Computed values

- the reaction CHCN* → CH* + CN* on W(110): RPBE//rev-vdW-DF2 (remark: not checked against measurements) ΔE_rxn (species adsorbed separately) -1.34 eV
- quartz (SiO2) in No. 154, Cd_Si center, net magnetization 4 μB (q = +2), 3 μB (q = +1), metastable geometry for q = +1: HSE06 (remark: the same atoms are lower as another defect; the spin is unsure; such values missed their lab check) effective phonon energy at charge +2, +2/+1 configuration coordinate 21 meV, Franck–Condon energy E_FC in final charge state +1, from the ground-state geometry of initial charge state +2 1.08 eV, Huang–Rhys S of the final charge state +1 after a vertical transition at the geometry of charge state +2 33, effective phonon energy at charge +1, +2/+1 configuration coordinate 25 meV
- clean (110) surface of molybdenum, reaction C2H5O* + H2O → EtOH + OH* at a full inhibitor layer of ethanol (bound by EtOH → C2H5O* + ½ H2; 5.9 per nm²), surface cell area 1.54 nm²: r2SCAN+rVV10 (remark: this method missed its lab check on layers' densities and losses; a barrierless path may exist; the reference surface relaxed to a lower form) E_TS − E(separated reactants) -0.56 eV
- amorphous In-Ga-Zn-O (In:Ga:Zn = 1:1:2), In atom (neighbours O at 2.07, 2.08, 2.25 and 2.26 Å; H at 1.71 Å; nearest metal Zn at 2.96 Å; 1.71 Å from the defect) at an O vacancy holding two H (charge 0; as two H on metals; the missing O was bonded to 2 In and 2 Zn; nearest metals Zn at 2.1 Å, Zn at 2.2 Å, In at 2.2 Å, In at 2.5 Å and Zn at 3.5 Å): HSE06 on r2SCAN geometries (remark: such values missed their lab check, which had only other elements; a learned potential made the glass; the sign means little, as η is near 1) nuclear quadrupole interaction constant C_Q(¹¹⁵In) 291 MHz, η_Q 0.97
- clean α-Al2O3(0001) surface, surface O atom (bonded to 3 Al, and to Zr of the adsorbate; 0.1 Å below the adsorbate-free surface's top heavy atom; one of 2 alike) beside intact adsorbed ZrCp(NMe2)3, surface coverage 0.73 nm⁻²: PBEsol ΔSCF on r2SCAN+rVV10 geometries (remark: its lab check passed, but had no case like this; partly dissociated, with a bond stretched by over 18%; at best metastable, as a reacted form is lower) O 1s core-electron binding energy (CEBE) from the adsorbate-free substrate's vacuum level on a scale anchored to one measured line 535.55 eV, O 1s binding energy shift relative to the substrate peak 0.08 eV
- amorphous In-Ga-Zn-O (In:Ga:Zn = 10:1:1), O atom (bonded to 3 In; 2.81 Å from the defect) at interstitial H (charge -1; as a hydroxyl; nearest metals In at 2.5 Å, In at 2.6 Å, In at 2.8 Å, In at 2.8 Å and Zn at 3.4 Å): LAK on r2SCAN geometries (remark: such values missed their lab check; a learned potential made the glass; it may ionize in a larger cell; metals trap two of the electrons, and in HSE06 such forms are almost never as stable as charge +1) NQCC C_Q for ¹⁷O 4.75 MHz
- amorphous Ga2O3 (a-Ga2O3), Ga atom (bonded to 4 O; 3.13 Å from the defect) at an O vacancy holding one H (charge -1; as H on metal; the missing O was bonded to 3 Ga; nearest metals Ga at 1.3 Å, Ga at 1.8 Å, Ga at 2.5 Å, Ga at 3.0 Å and Ga at 3.1 Å): HSE06 on r2SCAN geometries (remark: such values missed their lab check; a learned potential made the glass; metals trap two of the electrons, and in HSE06 such forms are almost never as stable as charge +1) ⁷¹Ga quadrupole coupling C_Q (eQV_zz/h) -16.1 MHz
- amorphous In2O3 (a-In2O3), O atom (bonded to 4 In; 3.92 Å from the defect) at interstitial H (charge +1; as a hydroxyl; nearest metals In at 2.5 Å, In at 2.6 Å, In at 2.9 Å, In at 3.1 Å and In at 3.3 Å): LAK on r2SCAN geometries (remark: such values missed their lab check; a learned potential made the glass; the structure isn't a minimum in HSE06) NQCC C_Q for ¹⁷O 1.99 MHz
- Si dangling bond (backed by two Si and one O) near the interface of SiO2 on Si(001) (model 3), 0.7 Å into the Si from interface 2, total charge 0, reaction: Si• + H2O → Si-OH + H: LC-ωPBE (remark: one path at one site in one model; the released atom ends up bonded, not free; an end point may not be fully relaxed; the path dips below its end; not checked against measurements) reaction energy, ΔE -0.78 eV
- rearranged NH2/NH-terminated amorphous Si3N4 after replacement of 1.7 NH2/nm² with Cl, reaction NH2(surface) + 1/2 Cl2(g) → Cl(surface) + 1/2 N2(g) + H2(g), 1.16 nm² supercell: RPBE//r2SCAN+rVV10 (remark: not checked against measurements; its edge-sharing tetrahedra may be unusually reactive; one patch of a glass that a learned potential made) integral reaction energy at this coverage, averaged from zero coverage -0.61 eV
- a free-standing (111) film of 3 cation layers cut from polar orthorhombic (Pca21) Hf0.5Zr0.5O2, polar axis c, Hf and Zr in alternate planes, with 4 × (O replaced by 2 F) on each face per 45 Å² cell: one-shot HSE06 on r2SCAN+rVV10 orbitals and geometries (remark: not checked against measurements) parent-crystal ΔE vs. bulk monoclinic (P21/c) 66.1 meV per cation
- gas-phase reaction CaCl2 → CaCl + Cl: a collision-limit estimate on PBE0-D3(BJ) (remark: not checked against measurements) upper bound on log10(k∞/s⁻¹) at 200 °C -36.3, upper bound on log10(k∞/s⁻¹) at 300 °C -27.1, upper bound on log10(k∞/s⁻¹) at 400 °C -20.6
- hydrogen transfer from TiHN* to the N/Ti-terminated TiN(100) surface to give TiN* and H*: rev-vdW-DF2 (remark: this method puts whole depositions too far uphill) ΔE_rxn (species adsorbed separately) 1.04 eV
- non-crystalline MgAl2O4, reaction Al-O + H2O → Al-OH + H-O of one molecule with one Al-O bond, at a representative 1.91 Å Al–O bond, attacked Al coordinated by 6 O, leaving O by 3 Al and 1 Mg at 91°, 95° and 166° to the bond: transition-state theory on r2SCAN+rVV10 (remark: not checked against measurements; a learned potential made the glass; other bonds change too; the search is unsure in glasses with a metal; includes the molecule's move from another atom, where it may react more easily; no tunnelling or back reaction) log10 of the reaction rate constant k in s⁻¹ at 400 °C, starting from the molecular precursor state beside the bond -6.7, log10 of the reaction rate constant k in s⁻¹ at 900 °C, starting from the molecular precursor state beside the bond 1.8
- amorphous TaN, without spin: PBEsol on rescaled r2SCAN cells (remark: not checked against measurements; a learned potential made the glass) mass density (ρ_m) 13.59 g/cm³
- the gas-phase dissociation BHMe⁺ → BH⁺ + CH3: ωB97M-V//ωB97X-D3(BJ) (remark: not checked against measurements) D(0 K) 6.46 eV